DFT results

Q: What does HSE06 give for GaIrRuV (space group F-43m) (at 3 GPa)?
A: The mean density of states in a window of roughly ±0.2 eV centred on EF is 0.507 states/eV per atom, the spin polarization P close to the Fermi level is 96.13 % and the largest local magnetic moment (spin contribution) is 1.192 μB.